Simulation summary

Formula	Case	Functional	Result
hydroxylated anatase TiO2(001), with 4.7 terminal OH per nm²	recoil ejection of O from the surface, kick along the outward normal to the O atom, which has 2 O-Ti bonds to the surface and lies 1.62 Å below the highest atom, 1.28 nm² cell at 0 K, one trajectory after a recoil of 10.4 eV	r2SCAN molecular dynamics	E_kin,⊥ of the O atom at 4.92 fs 8.93 eV; E_kin,⊥ of the O atom at 10.56 fs 5.79 eV; E_kin,⊥ of the O atom at 16.55 fs 3.39 eV; E_kin,⊥ of the O atom at 25.43 fs 2.01 eV; E_kin,⊥ of the O atom at 37.43 fs 1.13 eV; E_kin,⊥ of the O atom at 52.43 fs 0.73 eV
O-modified Al(111) (7.3 O nm⁻² added to the bare surface)	recoil ejection of O from the surface, kick along the outward normal to the O atom, which has 3 O-Al bonds to the surface and is outermost, 0.83 nm² cell at 0 K, one trajectory after a recoil of 10.56 eV	r2SCAN molecular dynamics	E_kin,⊥ of the O atom at 4.87 fs 9.20 eV; E_kin,⊥ of the O atom at 10.37 fs 6.35 eV; E_kin,⊥ of the O atom at 15.98 fs 4.12 eV; E_kin,⊥ of the O atom at 24.37 fs 2.75 eV; E_kin,⊥ of the O atom at 34.43 fs 1.96 eV; E_kin,⊥ of the O atom at 44.12 fs 1.52 eV